Calculated properties

* shorted capacitor of polar (Pca21) Hf0.5Zr0.5O2 (001) on Ti-ended TiN(111) and under W(110), 8 cation planes thick, ordered alloy, rock-salt TiN and bcc W strained to fit the film, abrupt single-domain model, polarization counted from cubic fluorite: r2SCAN+rVV10 (remark: not checked against measurements) change in mean electron barrier of both interfaces on polarization reversal (Pup − P_down) 0.59 eV, energy of the up-polarized state relative to the down-polarized state -0.83 J m-2, V_top for equally stable P↑ and P↓ states (first order) 0.77 V
* bare MgO(100), Si atom (bonded to 4 F, and to O of the surface) of intact adsorbed SiF4, coverage 0.71 per nm²: HSE06 ΔSCF on r2SCAN+rVV10 geometries (remark: not checked against measurements) XPS chemical shift of Si 2p3/2 vs. Si bonded to 4 F in SiF₄(g) -3.09 eV
* amorphous HfO2 with 6.7 OH per nm², ethanethiol adsorbed, 1.19 nm² cell: transition-state theory on HSE06-D3(BJ)//r2SCAN+rVV10 (remark: not checked against measurements; one patch of a glass that a learned potential made) molecular desorption activation energy from the local Arrhenius slope at 250 °C 0.95 eV, log10 of the first-order rate constant for molecular desorption in s⁻¹ at 150 °C 5.5, log10 of the first-order rate constant for molecular desorption in s⁻¹ at 250 °C 7.7, log10 of the first-order rate constant for molecular desorption in s⁻¹ at 350 °C 9.2, log10 of the first-order rate constant for molecular desorption in s⁻¹ at 450 °C 10.2
* a-InGaZnO (In:Ga:Zn = 3:1:2), In atom (bonded to 4 O and 1 H; to 4 O without the defect; 1.98 Å from the defect) at interstitial H (charge -1; as H on metal; nearest metals Zn at 1.7 Å, In at 2.0 Å, Ga at 2.9 Å, Zn at 2.9 Å and Zn at 3.2 Å): r²SCAN (remark: not checked against measurements; a learned potential made the glass; usually not the lowest form at this charge; without the cell's charged background, about 0.2 eV higher per unit of positive charge; with the core hole its sign may differ) In 1s XPS binding energy shift (initial-state approximation) referenced to the mean of all In sites in the defect-free film 0.27 eV, initial-state chemical shift of the In 1s XPS binding energy from the same atom's defect-free value 0.18 eV
* symmetric Σ17 [11̄0] tilt boundary on (334) in NiAl with the CsCl structure: RPBE (remark: not checked against measurements; the cut leaves faces that lie above the crystal's plain ones) ideal work of separation 2.91 J m-2
* low-density amorphous structure of InGaZnO₄ at 4.75 grams per cubic centimetre, O atom (neighbours Zn at 1.96 Å (which has 3 O), In at 2.09 Å (5 O), In at 2.12 Å (5 O); 3.19 Å from the defect) at interstitial H (charge -1; as H on metal; nearest metals Zn at 1.6 Å, Zn at 1.7 Å, Ga at 3.7 Å, In at 3.8 Å and Zn at 3.9 Å): LAK on r2SCAN geometries (remark: such values missed their lab check; a learned potential made the glass; usually not the lowest form at this charge; includes a lasting rearrangement of the glass) ¹⁷O quadrupole coupling C_Q (eQV_zz/h) 3.88 MHz, asymmetry ηQ of the quadrupole coupling tensor 0.64
* dissociation of adsorbed CH₂C(C)CHCHC to adsorbed CHCHC and CH₂CC on Sc/Si-terminated ScSi(010) (c < a < b setting): r2SCAN+rVV10//rev-vdW-DF2 (remark: the same calculation in rev-vdW-DF2 missed its lab check) forward activation barrier from the adsorbed reactant 1.44 eV
* monoclinic ZrO₂, O-O pair (Oᵢ–Oᵢ), charge -2, atom: O with 3 Zr at 2.08 to 2.28 Å and 4 O at 2.40 to 2.62 Å, 2.4 Å from the defect: r²SCAN QTAIM atomic charge of O in the ground state -1.29 e, change in O Bader charge relative to the perfect crystal 0.01 e
* bare TiN(100), MoO2Cl2 adsorbed on a full inhibitor layer of 1,3-dimethylimidazol-2-ylidene (bound by IMe → C5H7N2* + ½ H2; 3.4 per nm²), less one molecule per cell,, 1.78 nm² cell: rev-vdW-DF2//r2SCAN+rVV10 (remark: not checked against measurements; its electronic state is in doubt) molecular adsorption energy (negative if bound) -4.06 eV
* Ir(cyclo[CH2CHCHCHCHCH]) adsorbed on Ir(111): RPBE//rev-vdW-DF2 (remark: the same calculation in rev-vdW-DF2 missed its lab check) formation energy E_f with respect to solid iridium and gaseous CH₄ and H₂ 7.29 eV
* amorphous In-Ga-Zn oxide (In:Ga:Zn = 2:1:2), O atom (bonded to 3 In and 1 Zn; 3.11 Å from the defect) at interstitial H (charge +1; as a hydroxyl; nearest metals In at 2.6 Å, Zn at 2.7 Å, In at 2.7 Å, In at 2.7 Å and In at 2.8 Å): r²SCAN (remark: not checked against measurements; a learned potential made the glass; without the cell's charged background, about 0.2 eV higher per unit of positive charge; with the core hole its sign may differ) O 1s XPS binding energy shift (initial-state approximation) referenced to the mean of all O sites in the defect-free film 0.09 eV, initial-state chemical shift of the O 1s XPS binding energy from the same atom's defect-free value 0.14 eV
* the reaction CH2CHCH2* → CH2CHCH* + H* on Ni(111): RPBE//rev-vdW-DF2 forward activation barrier from the adsorbed reactant 0.62 eV
* Si₃N₄ (amorphous, 4.3 F and 4.3 NH per nm² of surface), reaction Mo(CO)6 → MoC6O6* (in which the surface's Si-N bond parts), 1.16 nm² supercell, gas pressure 10 Pa: transition-state theory on rev-vdW-DF2//r2SCAN+rVV10 (remark: this method missed its lab check on sticking probabilities; its edge-sharing tetrahedra may be unusually reactive; one patch of a glass that a learned potential made; the slab has a lower form; with estimated vibrations) log10 of the rate constant from the adsorbed state in s⁻¹ at 250 °C -5.7
* Mo-decorated (213̄1) twin boundary in hcp Ru, solute on the Ru site 0.9 Å away from the interface plane, boundary area of 0.93 nm² per solute atom: r²SCAN (remark: this method missed its lab check) solute segregation energy, referenced to a substitutional site in bulk Ru (negative values favour segregation) -0.10 eV
* the gas-phase reaction WO2I2 → WOI2 + O: a collision-limit estimate on CCSD(T)//PBE0-D3(BJ) with Lindemann falloff (remark: not checked against measurements) log10(k_max / s⁻¹) at 300 °C in 100 Pa N₂, with k_max an upper bound on the rate constant -43.6
* bare Au(111) surface, ordered monolayer of the thiol C12H26S (R-SH → RS* + ½ H2, R = dodecyl), surface density 4.58 molecules per nm², 1 in each cell: BEEF-vdW on rev-vdW-DF2 geometries (remark: not checked against measurements; without the herringbone reconstruction) work function of the bare surface 5.34 eV